DFT results

elementary step MoOF₂* + * → MoOF* + F* on Mo(321) by rev-vdW-DF2 (remark: this method missed its lab check; no saddle was found on the path) → ΔE_max of the proposed path vs. adsorbed reactant 0.16 eV
gas-phase reaction TaCl4(NC4H8) → TaCl4 + NC4H8, NC4H8: pyrrolidino by ωB97M(2)//PBE0-D3(BJ) (remark: not checked against measurements) → enthalpy of bond dissociation at 298 K 329.7 kJ mol⁻¹
VOBr⁺ formation from gas-phase VOBr₂ (e⁻ + VOBr₂ → VOBr⁺ + Br + 2e⁻) by PBE0-D3(BJ)//ωB97X-D3(BJ) (remark: not checked against measurements) → reaction threshold energy from thermochemistry at 0 K 12.08 eV
hydroxylated α-Al2O3(0001), with 15.3 bridging OH per nm², Si atom (in C2H6Si; bonded to 2 C, and to 2 O of the surface) of the adsorbed product of the step O-H* + O-SiMe2(NMe2)* → (O)2SiMe2* + HNMe2 (earlier: SiMe2(NMe2)2 binds at O-H and loses NMe2 as HNMe2), coverage 0.73 per nm² by r2SCAN ΔSCF on r2SCAN+rVV10 geometries (remark: its lab check passed, but had no case like this; the product may have lower forms) → Si 2p3/2 core-level binding energy (CLBE, from the surface's pre-adsorption vacuum level, aligned to one measured peak) 105.19 eV
m-ZrO₂, C interstitial (Cᵢ), charge +4, atom: O with 1 C at 1.29 Å and 3 Zr at 2.28 to 2.39 Å, 1.3 Å from the defect by r2SCAN ΔSCF (remark: such values missed their lab check) → O 1s binding energy shift with respect to the corresponding site in the pristine bulk 4.33 eV, O 1s core-level binding energy shift relative to the average over O sites in the perfect crystal 4.10 eV, initial-state O 1s binding-energy shift with respect to the corresponding site in the pristine crystal 3.56 eV, final-state contribution to the O 1s core-level shift relative to the same site in the perfect crystal 0.77 eV
underdense amorphous InGaZnO₄ of density 5.24 g/cm³, H atom (neighbours Ga at 1.58 Å (which has 4 O); nearest O at 2.30 and 2.60 Å) at interstitial H (charge -1; as H on metal; nearest metals Ga at 1.6 Å, In at 2.7 Å, Ga at 2.7 Å, Ga at 2.9 Å and Zn at 2.9 Å) by LAK on r2SCAN geometries (remark: such values missed their lab check, which had only other elements; a learned potential made the glass; usually not the lowest form at this charge) → electric quadrupole coupling constant C_Q of the ²H nucleus 0.069 MHz, quadrupolar asymmetry parameter η_Q 0.10
gaseous HfCp2Me2, name: bis(cyclopentadienyl)dimethylhafnium by B2GP-PLYP-D3(BJ)//ωB97X-D3(BJ) (remark: not checked against measurements; more diffuse functions might bind the anion more; the ion is at best metastable) → adiabatic electron affinity (EA_a) -0.13 eV, anion VDE 0.13 eV
reaction of TaCl₅ with SiH₄ to form Ta(SiH₃)Cl₄ and HCl in the gas phase by CCSD(T)//ωB97X-D3(BJ) (remark: not checked against measurements) → ΔH of reaction at 298 K 118.3 kJ mol⁻¹
Ga-Zn-O in the amorphous phase (Ga:Zn at. ratio 1:2), O atom (bonded to 4 Zn; 3.96 Å from the defect) at interstitial H (charge +1; as a hydroxyl; nearest metals Zn at 2.5 Å, Zn at 2.5 Å, Zn at 2.7 Å, Zn at 2.9 Å and Zn at 3.2 Å) by HSE06 on r2SCAN geometries (remark: such values missed their lab check; a learned potential made the glass; includes a lasting rearrangement of the glass) → ¹⁷O C_Q 2.27 MHz
amorphous indium gallium zinc oxide with an atomic ratio of In:Ga:Zn = 1:4:1, In atom (neighbours O at 2.09, 2.09, 2.12, 2.21 and 2.30 Å; nearest metal Ga at 3.11 Å; 4.92 Å from the defect) at an O vacancy (charge +1; the missing O was bonded to 3 Ga and 1 Zn; nearest metals Ga at 1.7 Å, Ga at 2.0 Å, Ga at 2.4 Å, Zn at 2.6 Å and Ga at 3.6 Å) by LAK on r2SCAN geometries (remark: not checked against measurements; a learned potential made the glass; the isotropic part lacks core polarization; this form is never the stable one in HSE06) → ¹¹⁵In hyperfine tensor average (A_xx + A_yy + A_zz)/3 121 MHz, weakest principal hyperfine coupling to the indium-115 nucleus 118 MHz, intermediate-magnitude principal value of the ¹¹⁵In hyperfine tensor 119 MHz, A_max(¹¹⁵In) (hyperfine principal value of largest magnitude) 126 MHz
self-trapped holes (a peroxide at charge +2) in amorphous In-Zn oxide (In:Zn = 2:1), on atoms within a few Å of an O site at the top of the valence band, originally bonded to Zn at 1.89 Å, Zn at 1.90 Å, Zn at 1.94 Å, Zn at 2.02 Å by HSE (remark: a learned potential made the glass; not checked against measurements, and a related check on crystals missed; one site in one model) → (0/+2) charge transition level below the CBM 1.12 eV, (0/+2) charge transition level above the VBM 0.76 eV
pair of neutral Sn and Hf atoms in vacuum, pair energy minus the sum of the isolated-atom energies, lowest state found by scalar-relativistic MP2 (remark: not checked against measurements; lacks spin-orbit coupling, which matters here) → E_int at R = 1.8 Å 7.668 eV, E_int at R = 2 Å 1.384 eV, E_int at R = 2.2 Å -1.517 eV, E_int at R = 2.4 Å -2.646 eV